At the DFT-r2SCAN level, BaPdGe2 in Cmcm shows a reflectance (450 nm) of 38 %, a reflectance (550 nm) of 43 %, a reflectance (633 nm) of 50 % and a reflectance (650 nm) of 50 %.

According to DFT-r2SCAN, TiNbMnFe in F-43m has a reflectance (450 nm) of 63 %, a reflectance (550 nm) of 62 %, a reflectance (633 nm) of 59 % and a reflectance (650 nm) of 59 %.

At the DFT-r2SCAN level, LaFeCoC<sub>2</sub> in I-4m2 shows a reflectance (450 nm) of 46 %, a reflectance (550 nm) of 53 %, a reflectance (633 nm) of 53 % and a reflectance (650 nm) of 53 %.

According to DFT-r2SCAN, RuZn<sub>3</sub> in I4/mmm has a reflectance (450 nm) of 49 %, a reflectance (550 nm) of 46 %, a reflectance (633 nm) of 46 % and a reflectance (650 nm) of 47 %.

According to DFT-r2SCAN, TiNb<sub>3</sub> in P4/mmm has a reflectance (450 nm) of 53 %, a reflectance (550 nm) of 51 %, a reflectance (633 nm) of 56 % and a reflectance (650 nm) of 58 %.

According to DFT-r2SCAN, Ca2YGa8 in Immm has a reflectance (450 nm) of 55 %, a reflectance (550 nm) of 54 %, a reflectance (633 nm) of 55 % and a reflectance (650 nm) of 55 %.

At the DFT-r2SCAN level, NaAu<sub>3</sub>Ge in Pa-3 shows a reflectance (450 nm) of 61 %, a reflectance (550 nm) of 60 %, a reflectance (633 nm) of 60 % and a reflectance (650 nm) of 60 %.

At the DFT-r2SCAN level, SrCaNi<sub>2</sub> in Amm2 shows a reflectance (450 nm) of 50 %, a reflectance (550 nm) of 47 %, a reflectance (633 nm) of 49 % and a reflectance (650 nm) of 49 %.

According to r2SCAN+rVV10, Ca<sub>4</sub>LaSe<sub>5</sub> in I4/mmm has a reflectance (450 nm) of 16 %, a reflectance (550 nm) of 13 %, a reflectance (633 nm) of 11 % and a reflectance (650 nm) of 11 %.

According to DFT-r2SCAN, Sr4Ni3C5 in C2/m has a reflectance (450 nm) of 30 %, a reflectance (550 nm) of 34 %, a reflectance (633 nm) of 32 % and a reflectance (650 nm) of 32 %.

According to DFT-r2SCAN, ScHf<sub>3</sub>N<sub>4</sub> in Pm-3m has a reflectance (450 nm) of 78 %, a reflectance (550 nm) of 93 %, a reflectance (633 nm) of 95 % and a reflectance (650 nm) of 95 %.

At the DFT-r2SCAN level, BaSrCu<sub>4</sub>Si<sub>2</sub> in P-6m2 shows a reflectance (450 nm) of 41 %, a reflectance (550 nm) of 52 %, a reflectance (633 nm) of 57 % and a reflectance (650 nm) of 57 %.

At the DFT-r2SCAN level, Y<sub>2</sub>RhIrGa<sub>4</sub> in Amm2 shows a reflectance (450 nm) of 45 %, a reflectance (550 nm) of 51 %, a reflectance (633 nm) of 55 % and a reflectance (650 nm) of 55 %.

At the DFT-r2SCAN level, Sr<sub>2</sub>Rh<sub>2</sub>Ga<sub>3</sub> in C2/m shows a reflectance (450 nm) of 43 %, a reflectance (550 nm) of 45 %, a reflectance (633 nm) of 47 % and a reflectance (650 nm) of 48 %.

At the DFT-r2SCAN level, LaMg3Ga2 in C2/m shows a reflectance (450 nm) of 60 %, a reflectance (550 nm) of 60 %, a reflectance (633 nm) of 59 % and a reflectance (650 nm) of 59 %.

According to DFT-r2SCAN, VNi<sub>4</sub>Pt<sub>3</sub> in I4/mmm has a reflectance (450 nm) of 69 %, a reflectance (550 nm) of 70 %, a reflectance (633 nm) of 71 % and a reflectance (650 nm) of 71 %.

At the DFT-r2SCAN level, La<sub>2</sub>RhPt<sub>3</sub>Ga<sub>4</sub> in P-4m2 shows a reflectance (450 nm) of 49 %, a reflectance (550 nm) of 51 %, a reflectance (633 nm) of 54 % and a reflectance (650 nm) of 55 %.

According to DFT-r2SCAN, ScMg<sub>3</sub> in P4/mmm has a reflectance (450 nm) of 60 %, a reflectance (550 nm) of 54 %, a reflectance (633 nm) of 58 % and a reflectance (650 nm) of 59 %.

At the DFT-r2SCAN level, TaNbNi<sub>4</sub>Ir<sub>2</sub> in Amm2 shows a reflectance (450 nm) of 59 %, a reflectance (550 nm) of 60 %, a reflectance (633 nm) of 58 % and a reflectance (650 nm) of 58 %.

According to DFT-r2SCAN, Y<sub>5</sub>Zn<sub>4</sub>Al in P4/mmm has a reflectance (450 nm) of 51 %, a reflectance (550 nm) of 51 %, a reflectance (633 nm) of 53 % and a reflectance (650 nm) of 53 %.

According to DFT-r2SCAN, Sr<sub>2</sub>CoGaN in P4/mmm has a reflectance (450 nm) of 40 %, a reflectance (550 nm) of 41 %, a reflectance (633 nm) of 37 % and a reflectance (650 nm) of 39 %.

According to DFT-r2SCAN, La<sub>2</sub>MgCu<sub>4</sub>Al<sub>3</sub> in P-4m2 has a reflectance (450 nm) of 55 %, a reflectance (550 nm) of 54 %, a reflectance (633 nm) of 58 % and a reflectance (650 nm) of 59 %.

According to DFT-r2SCAN, antiperovskite Ti<sub>3</sub>AlN has a reflectance (450 nm) of 53 %, a reflectance (550 nm) of 55 %, a reflectance (633 nm) of 47 % and a reflectance (650 nm) of 45 %.

At the DFT-r2SCAN level, CaMnCuAs<sub>2</sub> in I-4m2 shows a reflectance (450 nm) of 38 %, a reflectance (550 nm) of 35 %, a reflectance (633 nm) of 32 % and a reflectance (650 nm) of 32 %.

At the DFT-r2SCAN level, CuSc6S4 in Cmcm shows a reflectance (450 nm) of 33 %, a reflectance (550 nm) of 46 %, a reflectance (633 nm) of 56 % and a reflectance (650 nm) of 57 %.

At the DFT-r2SCAN level, LaRhCuGaSn in P4/nmm shows a reflectance (450 nm) of 46 %, a reflectance (550 nm) of 47 %, a reflectance (633 nm) of 59 % and a reflectance (650 nm) of 59 %.

According to DFT-r2SCAN, Y<sub>3</sub>CuAu<sub>2</sub> in P-3m1 has a reflectance (450 nm) of 31 %, a reflectance (550 nm) of 32 %, a reflectance (633 nm) of 53 % and a reflectance (650 nm) of 57 %.

At the DFT-r2SCAN level, DyPdGa<sub>2</sub> in Cmcm shows a reflectance (450 nm) of 48 %, a reflectance (550 nm) of 52 %, a reflectance (633 nm) of 53 % and a reflectance (650 nm) of 54 %.

According to DFT-r2SCAN, LaNi2SnN in Cmcm has a reflectance (450 nm) of 41 %, a reflectance (550 nm) of 46 %, a reflectance (633 nm) of 48 % and a reflectance (650 nm) of 50 %.

According to DFT-r2SCAN, HfTiAu<sub>4</sub> in P4/mmm has a reflectance (450 nm) of 47 %, a reflectance (550 nm) of 50 %, a reflectance (633 nm) of 49 % and a reflectance (650 nm) of 49 %.

At the DFT-r2SCAN level, ScAg<sub>2</sub>Au in I-4m2 shows a reflectance (450 nm) of 41 %, a reflectance (550 nm) of 45 %, a reflectance (633 nm) of 52 % and a reflectance (650 nm) of 53 %.

According to DFT-r2SCAN, La<sub>2</sub>InSi<sub>2</sub> in Pbam has a reflectance (450 nm) of 50 %, a reflectance (550 nm) of 56 %, a reflectance (633 nm) of 55 % and a reflectance (650 nm) of 55 %.